First-principles data

the asymmetric 33.6° grain boundary (-2 -13 5)/(-3 -3 2) (Σ33) in fcc Ir was studied in PBEsol + SOC + Landauer transport (remark: the same calculation in r2SCAN missed its lab check), where its AR equals 0.693 fΩ m², its mean electron reflection probability for incidence from the (2̄ 1̄3 5) grain equals 57.9 %, its mean electron reflection probability for incidence from the (3̄ 3̄ 2) grain equals 55.5 % and its area-normalized Landauer conductance equals 0.8189 ×10¹⁵ S/m².
Within LAK + Landauer transport, the bcc W(110)/W(110) interface with 15.8 × 10¹⁴ O atoms/cm² between the two sides (written bottom/top, parallel close-packed rows) (remark: the same calculation in r2SCAN missed its lab check on sharp joins of pure metals; an idealized interface) is found to have an AR of 5.91 fΩ m², an average electron reflection coefficient of 80.5 % and an area-normalized Landauer conductance of 0.1361 ×10¹⁵ S/m².